Simulation summary

Task: estimate the r²SCAN result for Sc6IrSe2 (P-62m).
Answer: volume-normalised absorption cross-section of a small spherical particle in water over 400–700 nm 21 μm²/μm³ and volume-normalised absorption cross-section of a small spherical particle in water over 700–1350 nm 5.0 μm²/μm³

Q: What does r²SCAN give for Y2Au6Al (#164)?
A: The volume-normalised absorption cross-section of a small spherical particle in water over 400–700 nm is 31 μm²/μm³ and the volume-normalised absorption cross-section of a small spherical particle in water over 700–1350 nm is 3.0 μm²/μm³.

Q: What does r²SCAN give for ThCu2Si2 (I4/mmm)?
A: The volume-normalised absorption cross-section of a small spherical particle in water over 400–700 nm is 11 μm²/μm³ and the volume-normalised absorption cross-section of a small spherical particle in water over 700–1350 nm is 5.5 μm²/μm³.

Q: What does r²SCAN give for Y2MgSnC (#123)?
A: The volume-normalised absorption cross-section of a small spherical particle in water over 400–700 nm is 12 μm²/μm³ and the volume-normalised absorption cross-section of a small spherical particle in water over 700–1350 nm is 4.7 μm²/μm³.